{"compound": "hexagonal tantalum(III) nitride", "space_group": "P-62m", "system": "tin diffusion via vacancies, replacing tantalum, with a tantalum-site vacancy as its partner", "method": "r²SCAN", "net atomic charge of Sn from Bader analysis, lowest-energy state [e]": 0.78, "local magnetic moment on Sn in the most stable configuration [μ_B]": 0, "ΔV_rel (ground state) [Å³]": 0.5, "shortest Sn–N interatomic distance in the most stable configuration [Å]": 2.18}
{"compound": "Mo(110)-(2×1)-O (θ = 1/2, 3-fold hollow sites)", "system": "surface Mo atom (bonded to O and 10 Mo, and to O of the adsorbate; 1.1 Å below the adsorbate-free surface's top heavy atom) beside reacted BuPO3H2 (split into C4H10O3P (on Mo) and H (on O)), adsorbed at an areal density of 0.55/nm²", "method": "RPBE ΔSCF on r2SCAN+rVV10 geometries", "remark": "its lab check passed, but had no case like this; other products may be lower", "Mo 3d5/2 core-level binding energy relative to EF (calibrated against one experimental peak) [eV]": 228.19, "ΔEB(Mo 3d5/2) relative to the substrate line [eV]": 0.29}
{"compound": "near-interface Sn_In plus F in an a-HfO2/a-In2O3 stack", "system": "6.6 angstroms inside the In2O3 (amorphous) from interface 1", "method": "TASK", "remark": "one site in one model; a metastable level in HSE06; the glass itself may hold the carrier; the passivant doesn't stay bonded at the defect; includes a wider rearrangement of the stack; the same calculation in HSE06 missed its lab check", "+1/0 trap level above the valence band edge of amorphous In2O3 [eV]": 0.67}
{"compound": "Ni-segregated Ru(0001)/TaN(0001) coincidence interface, with TaN in the WC prototype and Ta-terminated", "system": "one solute atom per 1.01 nm², with TaN strained 2.2% and 2.2% to fit a 16:13 surface-cell match at 13.9° rotation", "method": "RPBE", "remark": "the same calculation in r2SCAN missed its lab check; an idealized interface, with no sites tried inside the TaN; the conductor would break within itself first", "Rice-Wang embrittlement energy per solute atom, signed negative for embrittlers and positive for cohesion enhancers, solute ending up on the Ru fracture surface [eV]": 0.22}
{"compound": "the reaction Al(CH3)2Cl* → Al(CH3)Cl* + CH3* on Al-terminated Al3Ti(110) precovered with 6.4 I per nm²", "system": "1.4 nm² cell", "method": "harmonic transition-state theory on rev-vdW-DF2", "remark": "this method missed its lab check on clean surfaces' barriers; the layer has a lower arrangement that the search missed; the barrier may be too high, as the path starts above the reactants' lowest state; the surface itself rearranges; counts from the reactant's rearranged layer; the top may be too high, as its layer is in a higher form than the reactant's; DFT didn't follow the whole path; may be too fast, as any rise to the separated fragments isn't counted", "log10 of the probability of reaction per impinging gas molecule at 300 °C, provided the layer does not block it": -18.7}
{"compound": "XeF2 on the GaN(0001) surface with 3/4 ML OH and 1/4 ML H2O on the top Ga atoms", "system": "undissociated, 0.95 molecules/nm²", "method": "HSE06-D3//r2SCAN+rVV10", "remark": "not checked against measurements; the slab has an unscreened polarization field; the surface is metastable, as it has a lower form; at best metastable, as a reacted form is lower in r2SCAN+rVV10", "energy of adsorption, negative when adsorption is favorable [eV]": -0.41}
{"compound": "•N=Si2 center near the interface of Si3N4 on Si(001)", "system": "3.0 Å into the amorphous Si3N4 from interface 1, total charge 0, reaction: N-H + H′2 → N-H′ + HH′", "method": "HSE06", "remark": "one path at one site in one model; not checked against measurements", "relative energy of the initial configuration (zero: neutral passivated defect alone + gaseous H2) [eV]": 0.36, "transition state (TS) energy with the non-interacting neutral passivated defect and H2 gas molecule as the reference [eV]": 2.41}
{"compound": "MoCl5 adsorbed on bare Ti(0001)", "system": "coverage 0.84 per nm², intact", "method": "rev-vdW-DF2", "remark": "the same calculation in r2SCAN+rVV10 missed its lab check; the program warned about an electronic state; at best metastable, as a reacted form is lower in r2SCAN+rVV10", "energy of adsorption, negative when adsorption is favorable [eV]": -8.90}
{"compound": "atomic I adsorbed on Co/Si-terminated CoSi(100) precovered with 6.0 I per nm²", "system": "1.17 nm² cell", "method": "RPBE//rev-vdW-DF2", "remark": "the same calculation in rev-vdW-DF2 missed its lab check on clean surfaces", "Ead (negative = bound) [eV]": -0.52, "ΔΔE_ads vs. clean surface (positive = weaker binding) [eV]": 1.67}
{"compound": "(101)-oriented alpha-cristobalite SiO2 with 4.9 Q3 Si-OH surface sites per nm²", "system": "band of the Hf-O stretch of OH bonded to Hf (mixed with the motion of the slab's own bonds; the highest in wavenumber of 3 such; one mode per cell) at the reacting site before the step Hf-O-H* + SiH(NMe2)3 → Hf-O-SiH(NMe2)2* + HNMe2 (earlier: HfCl4 binds at O-H and loses Cl as HCl, then H2O replaces the grafted group's Cl with OH, releasing HCl (three times)), 1.6 nm² per periodic cell", "method": "PBEsol", "average bond length for the stretching mode [Å]": 1.915}
{"compound": "initially clean m-ZrO2(001) with 2.8 HBr/nm² adsorbed (rearranged structure)", "system": "1.07 nm² slab cell", "method": "r2SCAN+rVV10", "remark": "a rebuilt layer, which a real surface needn't reach; from a provisional projection", "initial-state average ICOHP of the back bonds to Zr left unbroken, for surface O that gains 1 added H neighbors [eV]": -6.40, "average O-Zr back-bond ICOHP after surface modification (unbroken bonds, surface O with 1 added H) [eV]": -4.06}
{"compound": "gas-phase dissociative electron attachment e⁻ + FeCpEt(CO)2 → FeCp(CO)2 + C2H5⁻", "method": "ωB97M-V//ωB97X-D3(BJ)", "remark": "not checked against measurements", "minimum energy thermochemically required for the reaction at 0 K [eV]": 1.92}
{"compound": "freestanding (001)-oriented antipolar Pbca HfO2 thin film with a thickness of 6 cation layers", "system": "clean film indexed on a 10.0 × 5.2 × 5.0 Å cell, 1 Ti_Hf per 52 Å² surface supercell, dopants just beneath the outermost cation layer", "method": "LDA on r2SCAN+rVV10 geometries", "remark": "the same calculation in r2SCAN+rVV10 missed its lab check", "dopant segregation energy from the center of the film (negative when segregation is favored) [eV per Ti]": -0.047}
{"compound": "non-crystalline Ga-Zn oxide of metal composition Ga:Zn = 5:1", "system": "O atom (bonded to 3 Ga; 3.17 Å from the defect) at interstitial H (charge -1; as H on metal; nearest metals Ga at 1.5 Å, Zn at 2.2 Å, Ga at 2.7 Å, Ga at 3.0 Å and Ga at 3.3 Å)", "method": "HSE06 on r2SCAN geometries", "remark": "such values missed their lab check; a learned potential made the glass; usually not the lowest form at this charge; includes a lasting rearrangement of the glass", "¹⁷O quadrupolar coupling constant C_Q [MHz]": 4.30}
{"compound": "cubic boron nitride", "system": "Mg(B)–H(i), charge -1, spin 1/2, about C3v symmetry, nucleus: N with 3 B at 1.50 to 1.51 Å and 1 Mg at 1.85 Å, 2.0 Å from the atom with the most spin, mean of 3 alike", "method": "HSE06", "remark": "this charge is never the stable one", "¹⁴N Fermi contact hyperfine constant [MHz]": 15.0, "nitrogen-14 anisotropic hyperfine parameter (A∥ − a)/2 [MHz]": 3.00, "e²Qq/h (¹⁴N) [MHz]": -3.35, "asymmetry parameter of the electric-field-gradient (EFG) tensor": 0.04, "spin density integrated over the atom's Voronoi cell [electrons]": 0.048, "s contribution to the site's PAW-sphere spin magnetisation [electrons]": 0.005}
{"compound": "rutile tin(IV) oxide", "space_group": "P42/mnm", "system": "Fe(Sn) defect, N↑ − N↓ equivalent to 4 μB at q = 0 and 5 μB at q = -1", "method": "HISS + one-dimensional multiphonon theory with HSE06 coupling", "remark": "other routes probably dominate; such values missed their lab check badly, and real capture can be far faster", "direct multiphonon electron capture cross-section at room temperature, charge state 0 [cm²]": 2.8e-24}
{"compound": "silver at the coincidence-lattice interface of ruthenium (0001) with the nitrogen-terminated (111) face of TiN", "system": "one solute atom per 1.01 nm², with TiN strained 0.3% and 0.3% to fit a 16:13 surface-cell match at 13.9° rotation", "method": "r²SCAN", "remark": "not checked against measurements; an idealized interface, with no sites tried inside the TiN", "segregation energy at the preferred site with respect to the substitutional position in bulk Ru (negative = exothermic) [eV]": -0.89}
{"compound": "N substituting for O near the a-Al2O3/a-In3GaZn2O8 interface", "system": "distance to interface 1 = 0.1 Å, in a-In3GaZn2O8, nearest neighbors 1 × Al, 1 × Ga, 1 × In", "method": "HSE06", "remark": "one site in one model; shallow levels aren't counted; includes a wider rearrangement of the stack; a more oxidized form may be more stable; its depth differs with its charge", "equilibrium trap charge state with EF at Ev of a-In3GaZn2O8 [e]": 5, "stable charge q with the Fermi energy at the amorphous In3GaZn2O8 conduction-band edge [e]": -1}
{"compound": "interstitial H near the interfaces of the Si(001)/SiO2/ZrO2 stack", "system": "1.4 Å into amorphous SiO2 from interface 2 = first SiO2/ZrO2 boundary, +1 state bonded to 1 O, -1 state bonded to 3 Zr", "method": "HISS", "remark": "one site in one model; its depth differs with its charge; the same calculation in HSE06 missed its lab check", "Et − Ev (+1/-1), Si [eV]": 1.16}
{"compound": "ScN", "space_group": "Fm-3m", "system": "in shear on (111) along [11-2], other stresses relaxed", "method": "r²SCAN", "remark": "on a k-mesh that may miss the band edges; past the first instability in r2SCAN", "calculated bandgap under a shear strain of 52.5% [eV]": 0.00}
{"compound": "SiH2Br2 adsorbed on Si-terminated Mo5Si3(110)", "method": "rev-vdW-DF2", "nearest-neighbour Si_ads–Mo_surf distance [Å]": 2.52, "nearest-neighbour H_ads–Mo_surf distance [Å]": 1.79, "Br–Si bond length in the adsorbate [Å]": 2.26, "r_max(Si–H), adsorbate-internal bonds [Å]": 1.72}
{"compound": "AlH2(CH3) adsorbed on the Al-terminated NiAl(100) surface", "method": "RPBE//rev-vdW-DF2", "remark": "the same calculation in rev-vdW-DF2 missed its lab check", "Ead (negative = bound) [eV]": -2.29, "E_f [reference phases: Al(s), CH4(g), H2(g)] [eV]": -0.74}
{"compound": "monoclinic P21/c Hf0.5Zr0.5O2 with uncompensated V_O on 3.12% of the O sites", "system": "coherent with the (001) plane of the polar phase at -2% biaxial strain, in its own most stable orientation, one SQS supercell (Hf16Zr16O62)", "method": "r2SCAN+rVV10", "remark": "not checked against measurements", "min(apc, bpc, cpc) [Å]": 4.940, "intermediate pseudo-cubic cell parameter [Å]": 5.142, "max(apc, bpc, cpc) [Å]": 5.324}
{"compound": "In-Ga-Zn oxide (amorphous, 2:1:3 metal atomic ratio)", "system": "In atom (neighbours O at 2.11, 2.14, 2.18, 2.18, 2.43 and 2.58 Å; nearest metal Zn at 3.20 Å; 2.19 Å from the defect) at an O vacancy (charge +2; the missing O was bonded to 3 In and 1 Zn; nearest metals In at 2.2 Å, Zn at 2.4 Å, In at 2.4 Å, In at 2.5 Å and Zn at 2.8 Å)", "method": "LAK ΔSCF on r2SCAN geometries", "remark": "not checked against measurements; a learned potential made the glass; without the cell's charged background, about 0.2 eV higher per unit of positive charge", "In 3d core-level shift (CLS) from the mean In binding energy in the pristine film [eV]": 0.64}